First-principles data

non-crystalline InGaZnO₄ formed by cooling at 3 kelvin per picosecond, In atom (bonded to 5 O; 3.69 Å from the defect) at an O vacancy (charge +2; the missing O was bonded to 1 In, 1 Ga and 2 Zn; nearest metals Ga at 1.9 Å, In at 2.1 Å, Zn at 2.5 Å, Zn at 2.5 Å and In at 3.7 Å)
functional: r²SCAN
remark: such values missed their lab check, which had only other elements; a learned potential made the glass
quadrupole coupling constant C_Q of ¹¹⁵In: 319 MHz
quadrupole asymmetry parameter η: 0.76